Simulation summary

| Compound | Method | Remark | Log10 of the backward rate constant in s⁻¹ (300 °C, per site at unit coverages) |
|---|---|---|---|
| the reaction Ru(CH2CHCHCH2)(CO)2* → Ru(CO)2* + CH2CHCHCH2* on Ru(0001) | harmonic transition-state theory on RPBE//rev-vdW-DF2 | a ligand is bound by another atom than usual; the saddle has no imaginary mode on a rigid slab | 9.2 |